DFT results

BaAlGa3O7 [P63]
functional: TPSS
computed E_gap: 3.69 eV

Mg₂Pt₉Ag [P4/mmm], Mg-site Cu, 1 in 4
functional: r2SCAN+SOC
energy of substitution: 1.99 eV

lithium niobate-type zinc metagermanate, Zn-site Ni, 1 in 8
functional: DFT-PBEsol
total spin moment ms of the cell: 2 μ_B
largest local magnetic moment (spin contribution): 1.550 μ_B

black phosphorus (P), Bi at a substitutional site, 1 in 24
functional: HSEsol
computed largest spacing between adjacent energy levels near the Fermi level: 0.414 eV
computed energy gap between occupied and unoccupied states: 0.414 eV
experiment: undoped P (black phosphorus, Cmce): band gap = 0.3 eV (bulk)

SrPd₂Si₂, (100)-cut slab, about 8 Å thick
functional: DFT (LDA)
workfunction: 4.04 eV

Sc₈Te(101̄0) [P6̄2m], 14.5 Å film
functional: DFT (LDA)
workfunction: 2.73 eV

ScHfTaO₆ [P4₂nm], neutral vacancy on the Sc sublattice, 36-atom cell
functional: DD-RSH-CAM
computed energy gap between occupied and unoccupied states: 0.000 eV
total spin moment ms of the cell: 3 μ_B
largest local magnetic moment (spin contribution): 0.553 μ_B

CuAl2-type Ta2Ni [I4/mcm], As substituting for Ni, 1 in 8
functional: MS0
DOS within ~0.4 eV of EF: 0.824 states/eV per atom

Ni₃AgC [Pm3̄m]
functional: optPBE-vdW
DOS within ~0.4 eV of EF: 0.806 states/eV per atom
spin polarisation of the electronic states near the Fermi level: -6.73 %
largest local magnetic moment (spin contribution): 0.204 μ_B

Sr₂PdNi₃As₄ [P4̄m2], As-site Sb (site 3 of 3), 12.5% Sb
functional: DFT-PBEsol
DOS within ~0.4 eV of EF: 0.582 states/eV per atom

Ta₂Rh₂In(001) [I4/mmm], 8.4 Å film
functional: HISS
remark: doubtful: it includes the strain energy of another functional's geometry
γ_surf: 4.40 J m⁻²

Si₄Sn₃Ge [P4̄3m], Si-site Ga, 6.25% Ga
functional: DFT (LDA)
DOS within ~0.4 eV of EF: 0.161 states/eV per atom

BiRhF₆ [R3̄]
functional: r2SCANh
computed largest spacing between adjacent energy levels near the Fermi level: 3.193 eV
computed energy gap between occupied and unoccupied states: 3.193 eV

Li₈Pb₃(110) [C2/m], 12.1 Å film
functional: HISS
computed E_gap: 0.00 eV

TiPd₂ [I4/mmm], Pd-site vanadium, 1 in 18
functional: DFT-PBEsol
energy of substitution: 1.38 eV

LuCuO2 [R-3m]
functional: hybrid DFT (HSE06)
computed Eg (direct): 4.090 eV

Ru₂Al₃ [I4/mmm], Ru-site As, 1 in 10
functional: DFT (LDA)
DOS within ~0.4 eV of EF: 0.324 states/eV per atom

double perovskite In₂MnNiO₆(010), 10.6 Å film
functional: PBEsol+U
ionization potential (IP): 6.27 eV

La₂Pd₃Zn₄Al [P4̄m2]
functional: r2SCAN-L
DOS within ~0.4 eV of EF: 0.558 states/eV per atom

HfTa₃C₂ [P3̄m1]
functional: DFT-PBEsol
DOS within ~0.4 eV of EF: 0.540 states/eV per atom
Hill-averaged shear modulus GH: 104.2 GPa
VRH Young's modulus: 271.6 GPa
C11: 469.6 GPa
C12: 116.8 GPa
C13: 109.5 GPa

Zr₂Sn₂S₇Se [Pm], nanosheet, 2 layers
functional: vdW-DF2
remark: doubtful: the gap is so narrow that the bands may be inverted
electron effective mass: 0.45 m_e

Sn₂PtS₅Se [Cm], nanosheet, 1 layer
functional: r2SCAN+D3(BJ)
mean NN distance: 2.473 Å
thickness between the outermost atoms: 2.984 Å
a: 3.647 Å
b: 18.84 Å

C54 RuAl₂
functional: DFT-PBEsol
atomic volume: 13.7 Å^3/atom

Y₃Pd₂Ga [P4/mmm], Y-site Zr (8-fold site), 1 in 12
functional: hybrid DFT (HSE06)
DOS within ~0.4 eV of EF: 0.500 states/eV per atom